Computed values

| crystal | space group | system | theory | result |
|---|---|---|---|---|
| Ba$_{4}$Zr$_{3}$O$_{10}$ | No. 139 | point defect H$_{\mathrm{i}}$, Δμ at the growth limit of lowest defect ΔH$_{f}$ | r²SCAN with HSE06 band edges | formation energy E$_{f}$ of the defect with charge +1 for a Fermi level at the top of the valence band -1.73 eV; formation energy E$_{f}$ of the defect with charge -1 for a Fermi level at the top of the valence band 4.81 eV |
| Ca$_{6}$MoO$_{8}$ | No. 139 | - | r²SCAN+U | volume per atom 14.2 Å³ per atom |
| Li2GeF6 | P42/mnm | interstitial F | r²SCAN with HSE06 band edges | 300 K emission peak width (FWHM) for capture of a CBM electron by the 0 charge state 1.11 eV |
| Y$_{2}$Rh$_{2}$In$_{3}$(001) surface | No. 12 | outermost layer a half-occupied layer of In, subsurface Y | r2SCAN | WF 3.93 eV |